intermetallic TaNi in R-3m was studied in r2SCAN, where its crystallographic density D_x equals 14.26 g/cc, its formation energy ΔE_cp relative to the most competing phases equals 28 meV per atom, its cohesive energy equals 6.56 eV/atom and its DOS at E_F equals 0.80 per eV per atom.
Within r2SCAN, YCoO3 (yttrium cobalt oxide) in Pnma is found to have a crystallographic density D_x of 6.37 g/cc.
Cu3InO6 (copper indium oxide) in R-3m was studied in r2SCAN, where its crystallographic density D_x equals 4.46 g/cc, its formation energy ΔE_cp relative to the most competing phases equals 228 meV per atom and its cohesive energy equals 3.82 eV/atom.
Within r2SCAN, Ca2MgO7Si2 in P-421m is found to have a crystallographic density D_x of 2.97 g/cc, a formation energy ΔE_cp relative to the most competing phases of 21 meV per atom and a cohesive energy of 6.15 eV/atom. As measured, Ca2MgO7Si2 (P-421m) has a density of 2.94 g/cm³ (akermanite, mineral specific gravity).
O7P2V in P21 was studied in r2SCAN+U, where its crystallographic density D_x equals 2.97 g/cc and its formation energy ΔE_cp relative to the most competing phases equals -10 meV per atom.
GePb31Se32 in R3m was studied in r2SCAN+rVV10, where its crystallographic density D_x equals 8.09 g/cc, its formation energy ΔE_cp relative to the most competing phases equals 6 meV per atom and its cohesive energy equals 3.55 eV/atom.
ordered Hg0.8Cd0.2S in I-4m2 was studied in r2SCAN+rVV10, where its crystallographic density D_x equals 7.00 g/cc, its formation energy ΔE_cp relative to the most competing phases equals 36 meV per atom and its cohesive energy equals 2.28 eV/atom.
Ag3BiSe4 in C2/m was studied in r2SCANh, where its crystallographic density D_x equals 7.55 g/cc and its formation energy ΔE_cp relative to the most competing phases equals 52 meV per atom.
Ce3Ta2N6 (cerium tantalum nitride) in I4/mmm was studied in r2SCAN, where its crystallographic density D_x equals 8.93 g/cc, its formation energy ΔE_cp relative to the most competing phases equals -36 meV per atom, its cohesive energy equals 6.77 eV/atom and its DOS at E_F equals 0.49 per eV per atom.
Within r2SCAN, Zr4TaN4 (zirconium tantalum nitride) in I4/m is found to have a crystallographic density D_x of 8.58 g/cc, a formation energy ΔE_cp relative to the most competing phases of 73 meV per atom, a cohesive energy of 7.21 eV/atom and a DOS at E_F of 0.28 per eV per atom.
Sr7Cu16ZnO24 (strontium copper zinc oxide) in Cm was studied in r2SCAN+U, where its crystallographic density D_x equals 5.52 g/cc and its formation energy ΔE_cp relative to the most competing phases equals 51 meV per atom.
Y2CuTe (yttrium copper telluride) in Cmcm was studied in r2SCAN+rVV10, where its crystallographic density D_x equals 6.08 g/cc, its formation energy ΔE_cp relative to the most competing phases equals 45 meV per atom, its cohesive energy equals 4.71 eV/atom and its DOS at E_F equals 0.45 per eV per atom.
Within r2SCAN, CdGaNO in Pca21 is found to have a crystallographic density D_x of 6.55 g/cc, a formation energy ΔE_cp relative to the most competing phases of 50 meV per atom and a cohesive energy of 3.79 eV/atom.
AlCl3 (aluminum chloride) in C2/m (NSP calculation) was studied in r2SCAN, where its crystallographic density D_x equals 2.37 g/cc and its cohesive energy equals 3.65 eV/atom. As measured, AlCl3 (C2/m) has a density of 2.44 g/cm³ (288 to 298 K) and a cohesive energy of 3.59 eV per atom (heats of formation).
Within r2SCAN+rVV10, La3PdCl3 (lanthanum palladium chloride) in I4132 is found to have a crystallographic density D_x of 5.00 g/cc and a cohesive energy of 4.85 eV/atom.
Within r2SCAN, SbScSe in P4/nmm is found to have a crystallographic density D_x of 5.58 g/cc, a formation energy ΔE_cp relative to the most competing phases of 104 meV per atom, a cohesive energy of 4.27 eV/atom and a DOS at E_F of 0.40 per eV per atom.